Formula	System	Functional	Remark	Result
NH2* + O* → NH* + OH* over Al/Cu-terminated η2-CuAl(001), axes labelled so that b < c < a	-	rev-vdW-DF2	-	d_TS(N-H), breaking bond 1.31 angstrom; length of the forming H-O bond in the transition state 1.22 angstrom; abs(ν_imag) at the TS, rigid slab 1014 cm-1; net Bader charge on the adsorbate in the activated complex -2.26 e; zero-point energy correction to the forward activation energy -0.14 eV
step NH2* + O* -> NH* + OH* over Al-terminated D0₂₃ ZrAl3(110)	-	rev-vdW-DF2	-	d_TS(N-H), breaking bond 1.42 angstrom; length of the forming H-O bond in the transition state 1.17 angstrom; abs(ν_imag) at the TS, rigid slab 1006 cm-1; net Bader charge on the adsorbate in the activated complex -2.54 e; zero-point energy correction to the forward activation energy -0.17 eV
N2H4* dissociating into NH2NH* and H* on Mo (110) precovered with 1.1 methylbenzene per square nanometre	periodic surface cell of 1.75 square nanometres	rev-vdW-DF2	-	d_TS(N-H), breaking bond 1.30 angstrom; abs(ν_imag) at the TS, rigid slab 1206 cm-1; net Bader charge on the adsorbate in the activated complex -0.34 e; zero-point energy correction to the forward activation energy -0.17 eV
reaction TaH2(NH3)Cp2* → TaH2(NH2)Cp2* + H* on N-terminated ε-TaN(10-11)	-	rev-vdW-DF2	the saddle is mainly another motion than the bond's breaking	d_TS(N-H), breaking bond 2.62 angstrom; abs(ν_imag) at the TS, rigid slab 851 cm-1; net Bader charge on the adsorbate in the activated complex -0.66 e; zero-point energy correction to the forward activation energy -0.22 eV
the reaction Hf(NH3)I* → Hf(NH2)I* + H* on Hf/N-terminated HfN(100)	-	rev-vdW-DF2	the barrier may be too low, as DFT didn't follow the whole path	d_TS(N-H), breaking bond 1.29 angstrom; abs(ν_imag) at the TS, rigid slab 1204 cm-1; net Bader charge on the adsorbate in the activated complex -0.13 e; zero-point energy correction to the forward activation energy -0.19 eV